HSE06-D3(BJ)//r²SCAN+rVV10 run on methylated amorphous SiO2 with 2.8 × 10¹⁴ Si-CH3/cm² and 1.4 × 10¹⁴ OH/cm² (SiOCH model), reaction Ru(cymene)(chd) → Ru(cymene)* + chd (Ru(cymene)(chd) = (1,3-cyclohexadiene)(p-cymene)ruthenium), 1.45 nm² supercell (remark: r2SCAN+rVV10 missed its lab check on barriers; a higher saddle may lie on the way; a lower path may exist; one patch of a glass that a learned potential made; the slab may have a lower form) finished: activation barrier (from the adsorbed state) = 3.76 eV, transition-state energy (relative to the separated reactants) = 2.74 eV